DFT results

r2SCAN+rVV10 run on clean Cu(111) surface, inhibitor layer of aniline (bound by aniline → C6H6N* + ½ H2), 0.7 molecules per nm² in a 1.48 nm² surface cell finished: mean surface-adsorbate N-Cu bond length = 2.02 Å, mean Q_Bader of a molecule's largest adsorbed fragment = -0.45 e, change in cell dipole moment relative to the uninhibited surface, positive with the positive end outward = 0.52 e Å